Calculated properties

Formula	Symmetry	Case	Theory	Remark	Result
tetragonal HfCoIn5	P4/mmm	V_Co^{0} defect, 28-atom cell	r2SCAN meta-GGA	-	mean radial displacement of the defect's first coordination shell (positive outward) -0.038 Å; maximum host-atom displacement 0.039 Å
orthorhombic HfPdSi	Pnma	Ta_Hf defect, 1 in 16	SG4	doubtful: it includes the strain energy of another functional's geometry	substitutional energy 1.11 eV
(11-20) trigonal NaTl2CrCl6 surface	P-3m1	6.9 Å film	HSE06 hybrid DFT	-	theoretical E_gap 3.95 eV
monoclinic Fe4Pt3Pd2	C2/m	-	HSE12s	-	net magnetic moment μ 1.69 μB/atom
tetragonal Ca2Ag	I4/mmm	-	HISS	-	DOS within ~0.4 eV of EF 0.665 states/eV per atom
TaPt	Pmma	-	DFT (PBEsol)	-	DOS within ~0.4 eV of EF 0.744 states/eV per atom
tetragonal SrHfO3	-	Au_Hf defect, 1 in 8	DFT-LDA	doubtful	total spin moment ms of the cell 0.113 Bohr magnetons; highest spin moment of any atom 0.046 Bohr magnetons
monoclinic Sn3GeP4	C2/m	-	rev-vdW-DF2	-	theoretical E_gap 0.00 eV